rev-vdW-DF2 gives the reaction CH3CH2OH* → CH3CHOH* + H* on Rh(111) precovered with 3.0 CH2CHCH2 per nm² (1.01 nm² cell) (remark: this method missed its lab check on clean surfaces' barriers; it binds differently on the clean surface) a ΔE_a,app (covered − clean), with gas-phase reference states of 0.19 eV.

r2SCAN+rVV10//rev-vdW-DF2 gives adsorbed atomic Cl on Si-terminated, (112)-oriented tetragonal WSi₂ predosed with Br to a coverage of 6.4 × 10¹⁴ atoms/cm² (surface cell area 1.24 nm²) (remark: the same calculation in rev-vdW-DF2 missed its lab check on clean surfaces; the surface itself rearranges; the layer rearranges into a higher form than its reference, and a lower one may exist; the layer has a lower arrangement that the search missed) an E_ads (negative if bound) of -3.30 eV and an adsorption energy relative to that on the clean surface (positive = destabilized) of 0.63 eV.

GGA-PBEsol gives wurtzite AlN alloyed with Mg and Hf at 16.7% and 16.7% of the cation sites, respectively ((0001)-oriented film at -1% epitaxial strain, biaxial, one Al₃₂Mg₈Hf₈N₄₈ special quasirandom structure, uniform switching through the hexagonal layered (h-BN-type) phase) (remark: not checked against measurements) an activation barrier for ferroelectric switching of 290.7 meV per formula unit, a total energy change on polarization reversal with the dopant configuration frozen of -5.9 meV per formula unit and a ferroelectric polarization P_s along c, half of the total reversal 2P_s of 121.6 μC cm⁻².

rev-vdW-DF2//r2SCAN+rVV10 predicts that the etch step *TiF + *O + HF(g) + H2O(g) → *TiF-F + *O-H + H2O(g) (HF splitting its H-F bond over TiF and O, with H2O as the proton's relay) on rutile TiO₂(110) after surface fluorination to a terminal F coverage of 5.2/nm² and a bridging F coverage of 5.2/nm² (1.15 nm² surface cell) (remark: not checked against measurements; a better way to the gas may need less; sensitive to the slab's thickness; the product is barely a minimum; the surface is metastable, as it has a lower form) has a desorption energy (E_des) of the gas-phase product of 0.61 eV.

PBEsol on HSE06 geometries gives sodium substituting for zinc adjacent to copper substituting for zinc (Na_{Zn}–Cu_{Zn}) in wurtzite ZnO (space group P6₃mc) (charge -1, spin 1/2, about Cs symmetry, nucleus: Cu with 4 O at 1.86 to 2.00 Å, part of the defect and with the most spin) a spin density integrated over the atom's Voronoi cell of 0.579 electrons.

r2SCAN+rVV10 gives the reaction Zr-O-H* + TiCl4 → Zr-O-TiCl3* + HCl (next cycle's ligand exchange; following O-H* + ZrCl4 → O-ZrCl3* + HCl and then O-ZrCl3* + H2O → O-ZrCl2(OH)* + HCl and then O-ZrCl2(OH)* + H2O → O-ZrCl(OH)2* + HCl and then O-ZrCl(OH)2* + H2O → O-Zr(OH)3* + HCl; the grafted Zr is bonded to one O and one OH of the surface) on α-cristobalite SiO2(101) with 4.9 single silanols per nm² (1.63 nm² cell) (remark: other bonds change too) a ZPE(TS) − ZPE(adsorbed reactants) of -0.12 eV, a zero-point energy correction to the transition-state energy relative to the separated reactants of -0.11 eV and a zero-point vibrational energy (ZPVE) correction to the energy of reaction, from separated reactants to separated products of -0.10 eV.

harmonic transition-state theory on RPBE//rev-vdW-DF2 gives the reaction MoO2(acac)2* → MoO2(acac)* + acac* on Mo(110) precovered with 4.6 H per nm² (1.75 nm² cell, acac: acetylacetonate) (remark: an adsorbed state may be short-lived; the barrier may be too high, as the path starts above the reactants' lowest state; only an estimate, as no saddle converged; may be too fast, as any rise to the separated fragments isn't counted; further bonds break past the saddle) a log10 k_fwd (s⁻¹) at 200 °C of 3.9, a log10 k_fwd (s⁻¹) at 300 °C of 5.5 and a log10 k_fwd (s⁻¹) at 400 °C of 6.7.

PBEsol on HSE06 geometries gives Sc on Y's site in cubic Y2O3 (space group Ia-3) (charge +1, spin 1/2, on the Y site with 6 O at a mean 2.28 Å, about C1 symmetry, nucleus: O with 4 Y at 2.22 to 2.40 Å, 2.88 Å from the atom with the most spin) an isotropic hyperfine interaction with the oxygen-17 nucleus of -8.16 MHz, a uniaxial hyperfine constant b of the oxygen-17 nucleus (A∥ = a + 2b) of -18.5 MHz, a ¹⁷O quadrupolar coupling constant C_Q of -2.01 MHz and a spin density integrated over the atom's Voronoi cell of 0.122 electrons.

rev-vdW-DF2//r2SCAN+rVV10 gives the reaction Al* + 3 F* + 3 CH3COOH(g) → Al vacancy + Al(CH3COO)3(g) + 3 HF(g) at a top Al atom (originally bonded to 3 O and 3 F) on fluorinated α-Al₂O₃(0001), θ(F) = 15.3 nm⁻² (1.37 nm² surface cell) (remark: r2SCAN+rVV10 missed its lab check on which materials etch) an overall reaction energy per atom removed of 3.78 eV.

r2SCAN on r2SCAN+rVV10 geometries predicts that an N atom (bonded to 2 C and Hf) of intact adsorbed Hf(NMe2)4 on unfunctionalized (0001) face of hexagonal La₂O₃ (areal coverage of 0.83 per square nanometer) has a Bader atomic charge q(N) in the electronic ground state of -1.27 e.

HSE06 ΔSCF on r2SCAN geometries predicts that a Zn atom (with a share of the trapped electrons; neighbours O at 1.98, 1.98 and 2.12 Å; nearest metal Zn at 2.50 Å; 2.16 Å from the defect) at an O vacancy holding one H (charge -1; as H on metal; the missing O was bonded to 1 In and 3 Zn; nearest metals Zn at 2.2 Å, Zn at 2.2 Å, Zn at 2.2 Å, In at 2.3 Å and Zn at 2.7 Å) in amorphous indium zinc oxide with an atomic In:Zn ratio of 1:1 (remark: not checked against measurements; a learned potential made the glass; it may ionize in a larger cell; metals trap two of the electrons, and in HSE06 such forms are almost never as stable as charge +1; without the cell's charged background, about 0.2 eV higher per unit of positive charge) has a XPS chemical shift ΔE_b of the Zn 2p level relative to its mean in the defect-free film of 0.15 eV.

harmonic transition-state theory on RPBE//rev-vdW-DF2 predicts that the AlI₃* → AlI₂* + I* step on Al-terminated Al₃Ti(110) at a N(CH₃)₂ precoverage of 3.6 nm⁻² (surface cell area 1.4 nm²) (remark: the layer rearranges into a higher form than its reference, and a lower one may exist; the barrier may be too high, as the path starts above the reactants' lowest state; the saddle has no imaginary mode on a rigid slab; may be too fast, as any rise to the separated fragments isn't counted; the reactant is unbound in this method, so this means little) has a log10 k_fwd (s⁻¹) at 200 °C of 1.1, a log10 k_fwd (s⁻¹) at 300 °C of 3.0 and a log10 k_fwd (s⁻¹) at 400 °C of 4.3.

rev-vdW-DF2 predicts that an ordered monolayer of the amine C8H19N (R-NH2 → RNH2*, R = octyl) on clean Nb(110) (5.21 molecules/nm², 2 per cell) (remark: this kind of calculation missed its lab check; such changes were mostly too negative) has a work function shift relative to the uncoated surface of -2.80 eV.

PBEsol + non-self-consistent spin-orbit coupling on rescaled r2SCAN geometries gives a freestanding (101̄0) thin film (t = 3.03 nm) of WC (space group P6̄m2) (24 atomic layers thick, inequivalent surfaces, C termination on top, current in the [0001] direction at 300 K) (remark: not checked against measurements; functionals differ widely on its moments) a Sharvin conductance per width G_Sh/W at a Fermi-level offset of -0.2 eV of 16.1 G₀/nm, a Sharvin conductance per width G_Sh/W at a Fermi-level offset of -0.1 eV of 15.2 G₀/nm, a Sharvin conductance per width G_Sh/W at a Fermi-level offset of +0.1 eV of 14.8 G₀/nm and a Sharvin conductance per width G_Sh/W at a Fermi-level offset of +0.2 eV of 14.1 G₀/nm.

DFT-LDA gives a bilayer of WSiGeN4 (N-Ge-N-W-N-Si-N from the bottom) on WSi2N4 sliding from AbBcBbA BcCaCcB to AbBcBbA CaAbAaC stacking (site order bottom to top, uppercase = anion, coherently strained layers) (remark: not checked against measurements) a cell parameter a of 2.908 Å, a change in the electrostatic potential discontinuity, top-side minus bottom-side vacuum of -236.3 mV, a 2D ferroelectric polarization (half the magnitude of the out-of-plane dipole change per area on switching) of 1.046 pC/m, a sliding barrier (out of AbBcBbA BcCaCcB stacking) of 13.90 meV per unit cell, a sliding barrier per area (out of AbBcBbA BcCaCcB stacking) of 1.898 meV/Å² and a sliding barrier (out of AbBcBbA CaAbAaC stacking) of 8.26 meV per unit cell.

r2SCAN+rVV10 predicts that the etch step (*N)2SiF2 + ClF3(g) → (*N)SiF3 + *N(ClF2) (ClF3 breaking the Si-N back bond; once the site has reacted with 1 HF) on non-crystalline Si₃N₄ with areal densities of 4.3 fluorine atoms/nm² and 4.3 NH groups/nm² (Si center, neighbors before reaction F (1.58 Å), F (1.58 Å), N (1.72 Å) and N (1.74 Å), scission of the 1.72 Å bond, 1.16 nm² cell) (remark: not checked against measurements; its edge-sharing tetrahedra may be unusually reactive; one patch of a glass that a learned potential made; one site of one small amorphous model; the surface is metastable, as it has a lower form) has an energy change on forming the product from the separated reactants of -2.22 eV.

rev-vdW-DF2 gives H transfer from adsorbed CH₃CHC to the Si/Ti-terminated C54-TiSi₂(131) surface (unit cell with a < b < c) to give CH₂CHC* and H* (remark: not checked against measurements) a ΔE of reaction with adsorbates at infinite separation of 0.11 eV.

r2SCAN-D4//ωB97X-D3(BJ) gives the reactant complex of the gas-phase ligand exchange W((CH3)3CN)2(N(CH3)2)2 + BH3 → WH((CH3)3CN)2(N(CH3)2) + BH2N(CH3)2 (calculated as a singlet) (remark: not checked against measurements) a ΔH_298 with respect to the isolated reactants of -171.7 kJ mol⁻¹.

r²SCAN gives decohesion at a (111) layer of molybdenum atoms substituting for iridium in Ir (space group Fm3̄m) (3.91 Mo atoms/nm² (1 per 4 primitive in-plane cells), charge-neutral supercell, cleavage plane between atomic layers 2.22 Å apart, Mo in the crystal prior to cleavage) a QTAIM atomic charge q(Mo) of 1.18 e, a minimum Mo-Ir distance of 2.713 Å and an expansion perpendicular to the sheet of 0.05 Å.

harmonic transition-state theory on r2SCAN+rVV10//rev-vdW-DF2 predicts that the reaction HCOOH* → HCO* + OH* on Ru(0001) precovered with 1.9 (MeCp) per nm² (surface cell area 1.59 nm²) (remark: the same calculation in rev-vdW-DF2 missed its lab check on clean surfaces' barriers; an adsorbed state may be short-lived) has a log10 of the backward rate constant in site⁻¹ s⁻¹ at 300 °C and unit coverages of 2.9.

TASK predicts that interstitial H near the interface of Si3N4 on the polar faces of Al0.25Ga0.75N (2.0 Å into the Al0.25Ga0.75N from interface 2, the N face, (000-1), of Al0.25Ga0.75N against Si3N4, bonded to 1 N at charge +1, bonded to 3 Al at charge -1) (remark: one site in one model; the same calculation in HSE06 missed its lab check) has a Hubbard U of the defect level, U_eff, with q = 0 as the middle charge state of -2.74 eV.

PBEsol on HSE06 geometries predicts that Au on Si's site in zinc-blende SiGe (space group F-43m) (an ordered alloy, charge +1, spin 1, about C1 symmetry, nucleus: Si with 4 Ge at 2.38 to 2.41 Å, 3.96 Å from the atom with the most spin, mean of 2 alike) (remark: the ground state is unsure) has a spin density integrated over the atom's Voronoi cell of 0.037 electrons.

HSE06 + transition-state theory with a kT/h prefactor gives three-coordinated Ge defect (2 × Ge, 1 × O neighbors) near the interface of Ge(001) with GeO₂ (0.9 Å into the Ge from interface 1, total charge 0, reaction: among the atoms of Ge-H + HCl, a step that breaks Ge-H and O-H and forms Ge-Cl and H-H) (remark: one path at one site in one model; a more direct path may be much lower; not checked against measurements) a log₁₀ of the forward reaction rate (s⁻¹) including zero-point energy at 125 °C of -1.1 and a log₁₀ of the forward reaction rate (s⁻¹) including zero-point energy at 400 °C of 4.9.

r2SCAN+rVV10 predicts that the etch step (*Ge)2(*GeH)Ge(OH) + H2O(g) + H2O(g) → (*Ge)(*GeH)Ge(OH)2 + *GeH + H2O(g) (H2O breaking the Ge-Ge back bond, with a second H2O as the proton's relay) on Ge(100)-(2×1), with one H on each dimer atom (1.28 nm² cell) has a change in zero-point energy from the adsorbed reactant to the transition state of -0.16 eV, a ZPE correction to the transition-state energy relative to the separated reactants of 0.03 eV, a ΔE_ZPE (coadsorption of both molecules, before reaction) of 0.19 eV and a change in zero-point energy from isolated reactants to isolated products of 0.00 eV.

r2SCAN+rVV10 on rev-vdW-DF2 geometries gives an ordered monolayer of the amine C12H27N (R-NH2 → RNH2*, R = dodecyl) on bare tetragonal W2N(001), of the β-Mo2N type (3.64 molecules per nm², 2 per cell) (remark: not checked against measurements) a WF of the uncoated surface of 3.92 eV.

LAK on r2SCAN geometries predicts that an O atom (bonded to 3 In and 1 Zn at 2.02 to 2.34 Å) in amorphous indium zinc oxide with an atomic In:Zn ratio of 2:1 (quenched, defect-free, sample ID 6) (remark: such values missed their lab check; a learned potential made the glass) has an electric quadrupole coupling constant C_Q of the O-17 nucleus of 4.49 MHz.

r²SCAN predicts that zirconium diffusion by exchange with a vacancy in NbSi₂ (space group P6₂22) (substituting for Nb, as a complex with a vacant Nb site) has a q_Bader(Zr) at the transition state of 1.31 e, a magnetic moment of Zr at the transition state of 0 μB, a relaxation volume at the saddle point of 10.0 Å3, a d_min(Zr-Si) at the TS of 2.61 Å and a d_min(Zr-Nb) at the TS of 3.24 Å.

vdW-DF2 gives SiHCl₃/Pt(111), clean surface (not dissociated, surface concentration 0.94E14 cm-2) (remark: the same calculation in r2SCAN+rVV10 missed its lab check; at best metastable, as a reacted form is lower in r2SCAN+rVV10) an adsorption energy E_ads (negative = exothermic) of -0.46 eV.

r²SCAN gives an O atom (bonded to 1 In and 3 Zn; 2.94 Å from the defect) at an O vacancy holding two H (charge 0; as two H on metals; the missing O was bonded to 4 Zn; nearest metals Zn at 1.7 Å, Zn at 2.0 Å, Zn at 2.1 Å, Zn at 2.6 Å and In at 3.1 Å) in amorphous indium zinc oxide with an atomic In:Zn ratio of 1:5 (remark: such values missed their lab check; a learned potential made the glass) an electric quadrupole coupling constant C_Q of the O-17 nucleus of -1.86 MHz and an asymmetry parameter η of the electric field gradient tensor of 0.29.

ωB97M-V//r2SCAN+rVV10 predicts that BCl3 adsorbed on bare tetragonal SrTiO3(001), SrO-ended (coverage 0.83 per nm², intact) (remark: not checked against measurements; the real surface's reconstruction is left out) has an adsorption energy E_ads (negative = exothermic) of -4.30 eV.

a collision-limit estimate on CCSD(T)//PBE0-D3(BJ) gives the gas-phase reaction NbF5(NCMe) → NbF5 + MeCN (NCMe: acetonitrile) (remark: not checked against measurements) a log10 of an upper bound on the high-pressure rate constant in s⁻¹ at 200 °C of 7.7, a log10 of an upper bound on the high-pressure rate constant in s⁻¹ at 300 °C of 9.4 and a log10 of an upper bound on the high-pressure rate constant in s⁻¹ at 400 °C of 10.5.

HSE06 on r2SCAN geometries gives an O atom (bonded to 4 In; 3.89 Å from the defect) at an O vacancy (charge +2; the missing O was bonded to 4 In; nearest metals In at 2.2 Å, In at 2.4 Å, In at 2.5 Å, In at 2.8 Å and Zn at 3.3 Å) in amorphous In-Ga-Zn oxide (In:Ga:Zn = 3:1:1) (remark: such values missed their lab check; a learned potential made the glass; includes a lasting rearrangement of the glass) an electric quadrupole coupling constant C_Q of the O-17 nucleus of -2.79 MHz.